RPBE run on diamond-cubic Ge [Fd-3m], As on Ge's site next to P on Ge's site, at the measured lattice, charge 0, C3v symmetry finished: average distance between the defect P and its 3 neighbouring Ge atoms in a supercell of 64 lattice sites sampled at a single k-point = 2.344 Å